At the r²SCAN+D3(BJ) level, VNb$_3$Te$_8$ in #187 shows an elastic stiffness constant C$_{13}$ of 17.19 GPa, an elastic stiffness constant C$_{33}$ of 37.94 GPa, an elastic stiffness constant C$_{44}$ of 16.15 GPa, a maximum local spin moment of 1.483 μ_B and a Poisson's ratio from the Hill-averaged bulk and shear moduli of 0.240. At the PBEsol level, Mo$_5$Mn$_4$Nb in #123 shows an elastic stiffness constant C$_{13}$ of 175.3 GPa, an elastic stiffness constant C$_{33}$ of 370.2 GPa, an elastic stiffness constant C$_{44}$ of 65.85 GPa, a maximum local spin moment of 1.175 μ_B, a Poisson's ratio from the Hill-averaged bulk and shear moduli of 0.366 and a polycrystalline longitudinal sound velocity of 5.689 km/s.